Relaxed structures from a DFT study of S on Sb's site at the Ga core of the 30° Shockley partial in GaSb (F-43m)

They can include metastable forms and reference structures, such as a clean host or a free molecule. Learned potentials proposed many of the starting structures, and made any amorphous part.

The defect in the dipole's cell (Ga288SSb287, charge -1), relaxed in r2SCAN:
576
Lattice="23.1983 -21.2788 1.0439 21.9976 21.2788 -0.9209 0 0 17.3492" pbc="T T T"
Sb 13.519 10.18 -0.391
Ga 31.074 11.067 -0.312
Sb 18.606 6.636 -0.191
Sb 26.129 6.624 -0.162
Ga 21.115 7.511 -0.158
Ga 28.619 7.509 -0.222
Sb 21.088 10.167 -0.172
Sb 28.592 10.158 -0.224
Ga 23.591 11.047 -0.167
Ga 16.042 11.055 -0.245
Sb 16.073 13.722 -0.22
Ga 26.092 14.588 -0.163
Sb 23.718 3.082 -0.073
Ga 18.678 3.982 -0.112
Ga 26.208 3.972 -0.104
Sb 23.594 13.703 -0.131
Ga 18.594 14.597 -0.142
Sb 26.12 17.243 -0.082
Sb 18.66 17.255 -0.053
Ga 21.18 18.153 -0.024
Ga 16.464 0.449 0.071
Ga 23.832 0.43 0.051
Sb 14.021 -0.485 0.171
Ga 14.041 -3.143 0.318
Ga 29.072 -3.099 0.257
Sb 34.222 -3.876 0.418
Ga 11.611 -6.821 0.506
Ga 34.212 -6.565 0.534
Sb 11.629 -4.21 0.515
Sb 9.082 -7.583 0.642
Ga 6.608 -3.134 0.776
Ga 36.74 -3.007 0.937
Sb 6.645 -0.459 0.935
Ga 4.208 0.476 1.042
Sb 44.593 -0.46 1.177
Ga 42.119 0.446 1.24
Sb 4.553 3.116 1.285
Sb 36.916 -0.324 1.382
Ga 7.111 3.982 1.353
Sb 7.178 6.644 1.466
Ga 37.186 4.026 1.638
Sb 37.307 6.675 1.659
Ga 9.717 7.5 1.685
Sb 12.365 3.039 1.84
Ga 32.348 7.583 1.795
Sb 32.342 10.215 1.831
Ga 12.257 11.098 1.751
S 34.827 3.282 1.871
Sb 14.811 6.632 1.867
Sb 29.884 6.641 1.936
Sb 17.313 10.177 1.937
Sb 10.365 -0.671 2.015
Ga 14.867 3.972 1.971
Ga 29.937 3.99 2.004
Sb 22.375 6.624 2.02
Ga 17.327 7.516 1.963
Ga 24.873 7.506 2.009
Sb 24.842 10.158 1.998
Ga 27.338 11.04 1.954
Ga 19.826 11.053 1.995
Sb 19.842 13.712 2.03
Sb 27.333 13.688 1.986
Ga 22.351 14.596 2.05
Sb 32.563 -0.382 2.097
Sb 19.952 3.091 2.079
Sb 27.463 3.085 2.067
Ga 22.451 3.971 2.086
Sb 22.401 17.253 2.139
Ga 24.907 18.151 2.116
Sb 25.133 -0.459 2.208
Ga 20.102 0.442 2.249
Ga 27.622 0.431 2.159
Ga 22.753 -17.264 2.337
Sb 17.616 -0.45 2.299
Ga 12.738 0.439 2.287
Sb 20.245 -18.169 2.377
Sb 22.83 -14.61 2.421
Ga 25.345 -13.724 2.431
Ga 22.83 -6.649 2.436
Sb 22.772 -3.994 2.369
Ga 17.758 -3.102 2.402
Ga 25.275 -3.112 2.37
Ga 17.829 -13.74 2.493
Sb 17.837 -11.083 2.519
Sb 25.372 -11.066 2.462
Ga 20.34 -10.192 2.469
Ga 27.89 -10.182 2.509
Sb 20.326 -7.535 2.455
Sb 27.89 -7.519 2.484
Ga 15.319 -6.659 2.543
Sb 15.277 -4.008 2.494
Sb 30.376 -3.951 2.468
Ga 32.894 -3.02 2.524
Ga 30.408 -6.62 2.567
Ga 10.338 -3.259 2.623
Sb 32.943 -11.098 2.674
Ga 12.85 -10.211 2.663
Sb 12.836 -7.572 2.699
Sb 35.481 -7.499 2.734
Ga 34.827 0.856 2.664
Ga 7.827 -6.717 2.83
Sb 7.844 -4.075 2.89
Ga 38.007 -6.638 2.974
Ga 8.101 0.454 2.994
Sb 38.06 -3.97 3.065
Ga 40.612 -3.126 3.169
Sb 3.044 -0.461 3.216
Ga 0.57 0.453 3.281
Sb 40.884 -0.47 3.391
Ga 38.415 0.382 3.489
Sb 8.422 3.07 3.507
Sb 38.461 3.071 3.73
Ga 10.993 3.879 3.936
Ga 33.653 4.139 3.948
Sb 10.993 6.572 3.885
Sb 33.611 6.755 3.936
Ga 36.117 7.578 3.855
Sb 13.519 10.18 3.948
Ga 13.512 7.5 4.01
Ga 31.092 11.056 4.028
Sb 31.229 3.073 4.119
Sb 18.599 6.629 4.149
Ga 28.629 7.523 4.112
Sb 28.598 10.171 4.111
Ga 16.037 11.067 4.091
Sb 16.059 13.738 4.117
Sb 16.157 3.09 4.182
Ga 18.67 3.972 4.23
Ga 26.209 3.972 4.235
Sb 26.141 6.625 4.172
Ga 21.109 7.509 4.182
Sb 21.088 10.166 4.165
Ga 23.593 11.05 4.171
Sb 23.605 13.707 4.204
Ga 18.583 14.599 4.201
Ga 26.108 14.594 4.174
Ga 31.275 0.395 4.273
Sb 23.722 3.085 4.264
Sb 18.638 17.257 4.298
Sb 26.157 17.252 4.252
Ga 21.155 18.153 4.321
Sb 21.4 -0.452 4.401
Sb 28.806 -0.46 4.378
Ga 16.296 0.446 4.44
Ga 23.885 0.434 4.374
Sb 23.98 -18.164 4.496
Ga 18.966 -17.269 4.538
Ga 26.506 -17.266 4.507
Ga 21.514 -3.104 4.53
Sb 19.072 -14.617 4.643
Sb 26.591 -14.61 4.601
Ga 21.579 -13.726 4.598
Sb 21.596 -11.07 4.632
Ga 24.106 -10.187 4.627
Sb 24.092 -7.531 4.612
Ga 26.604 -6.653 4.638
Ga 19.08 -6.644 4.627
Sb 19.023 -3.993 4.566
Sb 26.548 -3.998 4.56
Ga 29.054 -3.104 4.601
Sb 13.799 -0.481 4.563
Ga 29.118 -13.73 4.669
Sb 29.157 -11.064 4.69
Ga 16.61 -10.18 4.701
Sb 16.587 -7.534 4.694
Ga 14.014 -3.125 4.66
Sb 14.12 -11.075 4.797
Ga 31.683 -10.18 4.817
Sb 31.701 -7.501 4.758
Sb 34.254 -3.884 4.757
Ga 11.548 -6.647 4.855
Ga 34.22 -6.57 4.865
Sb 11.525 -3.979 4.869
Sb 9.075 -7.577 4.983
Ga 6.668 -3.146 5.106
Sb 6.911 -0.482 5.211
Ga 34.912 0.765 5.195
Ga 36.809 -3.091 5.253
Ga 4.412 0.45 5.333
Sb 44.499 -0.458 5.548
Ga 42.019 0.447 5.628
Sb 4.579 3.107 5.611
Sb 37.169 -0.463 5.67
Ga 7.123 3.975 5.673
Sb 7.188 6.64 5.791
Ga 37.36 4.089 5.94
Sb 37.369 6.719 5.998
Ga 9.723 7.498 6.016
Sb 34.893 3.241 6.084
Ga 12.255 11.098 6.089
Sb 12.326 3.023 6.195
Sb 14.799 6.619 6.211
Ga 32.363 7.538 6.168
Sb 32.351 10.183 6.174
Ga 14.846 3.952 6.319
Ga 29.972 3.99 6.294
Sb 29.883 6.638 6.269
Ga 17.318 7.51 6.301
Ga 24.877 7.504 6.342
Sb 17.309 10.173 6.269
Sb 24.842 10.156 6.334
Ga 19.825 11.048 6.331
Ga 27.338 11.033 6.294
Sb 27.327 13.681 6.331
Sb 32.751 -0.368 6.37
Sb 19.957 3.091 6.414
Sb 27.484 3.087 6.396
Ga 22.455 3.971 6.424
Sb 22.379 6.624 6.355
Sb 19.846 13.707 6.361
Ga 22.355 14.595 6.381
Ga 24.917 18.156 6.438
Ga 20.127 0.442 6.545
Ga 27.585 0.434 6.545
Sb 22.411 17.252 6.463
Sb 17.647 -0.456 6.57
Sb 25.107 -0.458 6.575
Sb 20.2 -18.165 6.7
Ga 22.72 -17.267 6.667
Sb 22.773 -3.989 6.711
Ga 17.76 -3.107 6.725
Ga 25.274 -3.109 6.711
Sb 22.818 -14.612 6.759
Ga 17.862 -13.692 6.83
Ga 25.334 -13.721 6.769
Sb 25.369 -11.063 6.798
Ga 20.359 -10.171 6.81
Ga 27.889 -10.181 6.848
Sb 20.332 -7.52 6.799
Sb 27.893 -7.518 6.82
Ga 22.835 -6.642 6.778
Sb 15.28 -4.015 6.813
Sb 30.386 -3.951 6.797
Ga 32.903 -3.01 6.843
Ga 12.577 0.428 6.786
Sb 17.86 -11.048 6.862
Ga 15.324 -6.666 6.868
Ga 30.413 -6.619 6.9
Sb 32.944 -11.1 7.011
Ga 12.85 -10.22 6.967
Sb 12.84 -7.582 6.963
Sb 35.474 -7.501 7.077
Ga 10.306 -3.253 7.148
Ga 7.82 -6.727 7.176
Ga 38.002 -6.649 7.332
Sb 7.819 -4.089 7.264
Sb 38.047 -3.985 7.444
Ga 40.587 -3.118 7.523
Sb 3.098 -0.453 7.474
Ga 7.929 0.476 7.5
Ga 0.621 0.455 7.556
Sb 10.289 -0.664 7.763
Sb 40.752 -0.452 7.788
Ga 38.264 0.486 7.933
Sb 8.38 3.087 7.862
Sb 38.506 3.142 8.097
Sb 10.983 6.576 8.227
Ga 36.114 7.58 8.191
Ga 10.969 3.888 8.287
Ga 33.63 4.036 8.326
Sb 33.63 6.681 8.313
Ga 13.504 7.501 8.349
Sb 13.518 10.18 8.284
Sb 28.597 10.152 8.448
Ga 31.084 11.045 8.358
Ga 16.041 11.054 8.429
Ga 31.419 0.479 8.535
Sb 16.178 3.086 8.517
Sb 31.18 3.121 8.484
Sb 18.607 6.638 8.484
Sb 26.135 6.621 8.51
Ga 21.116 7.511 8.519
Ga 28.627 7.503 8.454
Sb 21.088 10.167 8.504
Ga 23.593 11.046 8.51
Sb 16.072 13.719 8.454
Sb 23.594 13.702 8.545
Ga 18.593 14.596 8.532
Ga 26.093 14.587 8.513
Sb 23.727 3.083 8.599
Ga 18.68 3.983 8.565
Ga 26.222 3.97 8.565
Sb 26.119 17.242 8.594
Sb 18.66 17.254 8.622
Sb 28.926 -0.447 8.678
Ga 16.463 0.449 8.747
Ga 23.836 0.431 8.725
Ga 21.179 18.153 8.651
Sb 23.981 -18.162 8.815
Ga 26.508 -17.268 8.828
Sb 14.02 -0.485 8.846
Sb 21.348 -0.451 8.751
Ga 19.011 -17.265 8.912
Sb 26.593 -14.612 8.928
Ga 21.58 -13.721 8.941
Sb 24.102 -7.525 8.949
Sb 19.008 -3.987 8.906
Sb 26.561 -3.987 8.894
Ga 21.502 -3.102 8.868
Ga 29.071 -3.098 8.93
Sb 19.077 -14.608 8.984
Ga 29.123 -13.74 8.999
Sb 21.605 -11.066 8.971
Sb 29.157 -11.072 9.025
Ga 16.599 -10.178 9.042
Ga 24.113 -10.182 8.967
Sb 16.572 -7.53 9.037
Ga 19.067 -6.639 8.967
Ga 26.613 -6.645 8.973
Ga 14.041 -3.144 8.993
Sb 14.1 -11.055 9.136
Sb 31.694 -7.503 9.097
Sb 34.233 -3.876 9.098
Ga 31.681 -10.182 9.153
Ga 11.611 -6.824 9.181
Ga 34.211 -6.563 9.206
Sb 11.628 -4.212 9.19
Sb 9.086 -7.599 9.312
Ga 6.608 -3.137 9.453
Ga 36.772 -3.041 9.611
Sb 6.644 -0.461 9.61
Ga 4.207 0.475 9.716
Sb 44.587 -0.46 9.848
Ga 42.111 0.446 9.912
Sb 4.543 3.116 9.957
Ga 7.103 3.982 10.026
Sb 36.932 -0.39 10.079
Sb 7.175 6.644 10.14
Ga 37.313 4.065 10.305
Sb 37.358 6.701 10.337
Ga 9.714 7.499 10.359
Ga 12.255 11.097 10.426
Sb 12.365 3.038 10.515
Sb 34.832 3.229 10.528
Sb 14.811 6.633 10.542
Ga 32.359 7.566 10.487
Sb 32.347 10.201 10.51
Ga 14.866 3.972 10.646
Sb 29.89 6.636 10.613
Ga 17.326 7.518 10.639
Sb 17.311 10.179 10.613
Ga 27.345 11.034 10.629
Sb 10.363 -0.673 10.69
Sb 27.473 3.086 10.743
Ga 29.951 3.984 10.684
Sb 22.38 6.623 10.695
Ga 24.88 7.502 10.684
Sb 24.847 10.155 10.672
Ga 19.826 11.053 10.67
Sb 19.841 13.712 10.705
Sb 27.335 13.684 10.66
Ga 22.35 14.596 10.725
Sb 32.528 -0.436 10.789
Ga 27.63 0.432 10.833
Sb 19.962 3.092 10.754
Ga 22.466 3.97 10.764
Sb 22.4 17.253 10.813
Ga 24.905 18.151 10.791
Sb 25.139 -0.456 10.882
Ga 20.105 0.444 10.923
Ga 22.755 -17.268 11.011
Sb 22.775 -3.988 11.043
Ga 25.277 -3.109 11.044
Sb 17.618 -0.449 10.974
Ga 12.737 0.437 10.963
Sb 20.253 -18.169 11.051
Sb 22.829 -14.613 11.096
Ga 25.342 -13.728 11.105
Sb 25.369 -11.07 11.137
Ga 20.356 -10.173 11.143
Sb 20.334 -7.522 11.13
Ga 22.836 -6.641 11.11
Sb 30.356 -3.98 11.141
Ga 17.759 -3.101 11.077
Ga 17.851 -13.701 11.169
Sb 17.857 -11.055 11.195
Ga 27.886 -10.191 11.183
Sb 27.88 -7.531 11.158
Ga 15.319 -6.658 11.218
Ga 30.396 -6.641 11.241
Sb 15.278 -4.007 11.169
Ga 32.864 -3.055 11.197
Sb 32.942 -11.1 11.348
Ga 12.852 -10.214 11.34
Ga 10.338 -3.26 11.298
Ga 34.81 0.71 11.338
Sb 12.838 -7.574 11.374
Sb 35.479 -7.501 11.409
Ga 7.833 -6.729 11.503
Sb 7.846 -4.084 11.564
Ga 38.01 -6.656 11.655
Sb 38.069 -3.995 11.747
Ga 8.1 0.455 11.668
Ga 40.614 -3.129 11.846
Sb 3.042 -0.461 11.89
Ga 0.568 0.453 11.953
Sb 40.888 -0.473 12.068
Ga 38.424 0.393 12.17
Sb 8.419 3.071 12.179
Sb 38.534 3.084 12.409
Ga 36.113 7.568 12.524
Ga 10.991 3.879 12.61
Sb 10.992 6.571 12.559
Sb 13.518 10.181 12.623
Ga 33.621 4.161 12.715
Sb 33.598 6.768 12.665
Ga 13.511 7.5 12.685
Ga 31.1 11.042 12.711
Sb 31.212 3.083 12.835
Sb 18.601 6.629 12.822
Ga 28.637 7.517 12.79
Sb 21.089 10.165 12.839
Sb 28.602 10.166 12.789
Ga 23.594 11.049 12.844
Ga 16.037 11.066 12.771
Sb 16.059 13.735 12.801
Ga 26.109 14.593 12.847
Sb 16.159 3.089 12.856
Sb 23.739 3.087 12.945
Ga 18.673 3.972 12.903
Ga 26.234 3.969 12.922
Sb 26.148 6.622 12.851
Ga 21.11 7.508 12.855
Sb 23.606 13.706 12.878
Ga 18.583 14.598 12.878
Sb 26.158 17.252 12.925
Ga 23.89 0.435 13.048
Ga 31.273 0.401 12.965
Sb 18.638 17.256 12.976
Ga 21.156 18.152 12.997
Sb 21.403 -0.45 13.075
Sb 28.806 -0.461 13.056
Ga 16.297 0.446 13.114
Sb 23.974 -18.164 13.178
Ga 19.014 -17.269 13.241
Ga 26.501 -17.268 13.185
Sb 19.024 -3.991 13.241
Sb 26.544 -4 13.235
Ga 21.516 -3.102 13.205
Sb 13.799 -0.482 13.238
Sb 19.082 -14.613 13.316
Sb 26.589 -14.611 13.276
Ga 21.583 -13.723 13.275
Ga 29.116 -13.731 13.344
Sb 21.6 -11.067 13.307
Ga 24.108 -10.186 13.303
Sb 24.091 -7.53 13.288
Ga 26.602 -6.655 13.313
Ga 19.082 -6.642 13.302
Ga 14.015 -3.126 13.336
Ga 29.049 -3.106 13.273
Sb 29.155 -11.066 13.365
Ga 16.609 -10.177 13.376
Sb 16.588 -7.531 13.37
Sb 31.699 -7.505 13.433
Sb 34.25 -3.883 13.43
Sb 14.123 -11.081 13.472
Ga 31.682 -10.182 13.492
Ga 11.548 -6.648 13.529
Ga 34.219 -6.568 13.539
Sb 11.525 -3.981 13.544
Sb 9.079 -7.587 13.661
Ga 6.669 -3.148 13.777
Ga 36.815 -3.093 13.922
Sb 6.911 -0.483 13.884
Ga 34.9 0.693 13.855
Ga 4.411 0.45 14.007
Sb 44.506 -0.458 14.223
Ga 42.029 0.449 14.3
Sb 4.58 3.107 14.287
Ga 7.125 3.975 14.348
Sb 37.185 -0.472 14.351
Sb 7.189 6.641 14.466
Ga 37.342 4.067 14.587
Sb 37.365 6.702 14.666
Ga 9.723 7.499 14.691
Sb 34.891 3.176 14.82
Ga 12.256 11.1 14.765
Sb 12.327 3.023 14.867
Sb 14.8 6.619 14.884
Ga 32.362 7.545 14.872
Sb 17.311 10.171 14.946
Sb 32.351 10.188 14.877
Ga 14.847 3.951 14.991
Ga 29.993 3.989 15.004
Sb 22.379 6.624 15.029
Sb 29.885 6.638 14.958
Ga 17.318 7.508 14.975
Ga 24.877 7.504 15.015
Sb 24.842 10.156 15.008
Ga 19.826 11.047 15.005
Ga 27.338 11.034 14.968
Sb 19.847 13.706 15.036
Sb 27.327 13.682 15.005
Sb 32.739 -0.388 15.062
Sb 19.958 3.09 15.087
Sb 27.5 3.089 15.102
Ga 22.456 3.97 15.096
Ga 22.356 14.595 15.055
Sb 22.412 17.252 15.138
Ga 24.918 18.156 15.112
Sb 17.648 -0.456 15.244
Ga 20.128 0.441 15.219
Ga 27.582 0.434 15.219
Sb 25.105 -0.458 15.252
Sb 20.21 -18.165 15.41
Ga 22.727 -17.267 15.363
Sb 22.82 -14.612 15.437
Ga 25.334 -13.721 15.446
Sb 22.773 -3.989 15.387
Ga 17.761 -3.107 15.4
Ga 25.274 -3.109 15.387
Ga 17.856 -13.699 15.497
Sb 17.858 -11.053 15.534
Sb 25.367 -11.064 15.475
Ga 20.356 -10.174 15.483
Ga 27.887 -10.184 15.524
Sb 20.331 -7.522 15.474
Sb 27.888 -7.522 15.495
Ga 15.325 -6.665 15.543
Ga 22.833 -6.642 15.453
Sb 15.281 -4.015 15.488
Sb 30.374 -3.962 15.47
Ga 32.886 -3.022 15.513
Ga 12.578 0.428 15.461
Ga 12.85 -10.218 15.637
Sb 12.84 -7.581 15.638
Ga 30.407 -6.627 15.573
Sb 32.944 -11.099 15.686
Sb 35.474 -7.497 15.752
Ga 7.82 -6.725 15.848
Ga 10.307 -3.253 15.822
Sb 7.819 -4.087 15.937
Ga 37.998 -6.64 16.014
Sb 38.038 -3.97 16.128
Sb 3.101 -0.454 16.15
Ga 40.584 -3.118 16.198
Ga 0.626 0.455 16.232
Ga 7.93 0.476 16.173
Sb 10.29 -0.664 16.437
Sb 40.772 -0.453 16.465
Sb 8.384 3.087 16.536
Ga 38.291 0.478 16.588
Sb 38.449 3.133 16.776
Ga 36.115 7.589 16.848
Sb 10.984 6.577 16.901
Ga 10.972 3.888 16.959
Sb 33.651 6.654 17.017
Ga 13.506 7.501 17.023
Ga 33.713 3.99 17.107
Ga 31.404 0.465 17.205
Sb 16.177 3.086 17.19
Sb 31.232 3.109 17.207
Sb 21.345 -0.453 17.426
Sb 28.915 -0.449 17.356
Sb 23.994 -18.163 17.501
Ga 26.518 -17.267 17.508
Ga 21.501 -3.104 17.544
Ga 18.977 -17.262 17.61
Sb 26.597 -14.61 17.604
Ga 21.578 -13.724 17.617
Sb 21.6 -11.069 17.646
Ga 24.11 -10.184 17.643
Sb 24.1 -7.527 17.625
Ga 19.066 -6.642 17.642
Ga 26.612 -6.645 17.65
Sb 19.008 -3.989 17.581
Sb 26.56 -3.988 17.571
Sb 19.07 -14.611 17.656
Ga 29.126 -13.739 17.675
Sb 29.158 -11.071 17.7
Ga 16.599 -10.181 17.714
Sb 16.571 -7.533 17.712
Sb 14.099 -11.05 17.808
Ga 31.682 -10.18 17.829
Sb 31.694 -7.5 17.771
